DFT results

| Crystal | System | Theory | Remark | Energy relative to the wurtzite phase [meV per formula unit] |
|---|---|---|---|---|
| h-BN-like GaN with 25% Y substitution on the cation sublattice, layers constrained to be planar | stress-free, Ga₃₆Y₁₂N₄₈ SQS supercell, one configuration | r2SCAN+rVV10 | not checked against measurements | 311.1 |